r2SCAN predicts that Sc₁₀Ga₃Sb₃ in Amm2 has a K0 of 80 GPa.